First-principles data

| compound | space group | system | method | result |
|---|---|---|---|---|
| Y5P4S | - | slab cut parallel to the (100) plane, about 9 Å thick ({310} on the underlying cubic axes), with In for the outermost Y | PBEsol | mean distance to the nearest neighbour 2.724 Å; height between the outermost atoms 8.115 Å; distance from a replaced site to the nearest atom of the rest of the film 2.676 Å |
| Sb2CrS6 | C2/m | sheet, 1 layer | r2SCAN+rVV10 | mean distance to the nearest neighbour 2.467 Å; height between the outermost atoms 3.019 Å; lattice constant a 3.601 Å; lattice constant b 18.59 Å |